Computed values

We ran GGA-PBEsol on AlB₄N₅ (I-4m2) (under 5 GPa) and found that its calculated E_gap is 3.1 eV.

We ran PET-OMAD-S (machine-learned potential) on ordered ScTa₀.₅Nb₀.₅Se₄ (C2) (remark: without LO-TO splitting) and found that its highest optical phonon frequency at Γ is 268 cm-1.

When strontium hexafluorogermanate (Fm-3m) (+2.4% (111) biaxial strain) is calculated with TM, the atomic volume is 19 Å3/atom.

We ran r²SCAN on Ti₄CuZn (P4/mmm) and found that its e-ph resistivity at 300 K (I ∥ ab) is 51.14 μΩ cm, its c-axis resistivity due to electron-phonon scattering at 300 K is 74.37 μΩ cm, its dimensionless electron–phonon coupling λel-ph is 0.452 and its electron mean free path at 300 K is 3.231 nm.

When TaAgZn2 (P4mm) is calculated with r²SCAN, the ρ is 11.18 g cm⁻³, the average distance from each atom to its closest neighbor is 2.695 Å, the lattice parameter along the a axis is 2.866 Å, the c-axis lattice parameter is 7.585 Å and the average Ag-site bond length (12 nearest neighbors) is 2.859 Å.

We ran MACE-MPA-0 (machine-learned potential) on ScSi2 (P6/mmm) and found that its E_form is -0.4 eV atom⁻¹.

We ran GAM on zinc tantalate (Imm2) and found that its directional harmonic mean hole mass ⟨1/mh*⟩⁻¹ is 1.724 m₀.

When TiAlH₆ (R-3) (using the CrAlH₆ cell parameters) is calculated with PBEsol+DMFT, the highest long-lived on-site d-electron moment in the paramagnetic (PM) phase is 0.777 μ_B, the largest unscreened (instantaneous) d-shell local moment is 1.528 μ_B and the quasiparticle mass enhancement is 2.259.

When hexagonal yttrium disilicide (sheared by +2.4% between the [0001] and [1-100] axes) is calculated with SevenNet-0 (machine-learned potential), the softest optical mode frequency at q = 0 (negative if unstable) is -43.29 cm-1.

We ran SCAN0 on ZnIn2S2Se2 (P1) (at 4 GPa) and found that its calculated direct band gap is 3.158 eV.

When AlSiTe₃ (C2/m) (+1% (001) biaxial strain) is calculated with TASK, the calculated direct band gap is 2.235 eV.

We ran GGA-PBEsol on Li₂SnSe₃ (Imm2) (remark: without LO-TO splitting) and found that its highest optical phonon frequency at Γ is 362 cm-1.